[PET-OMAD-S (machine-learned potential)] orthorhombic P2 Si1 Ta1 [No. 38]: formation energy per atom = -0.44 eV per atom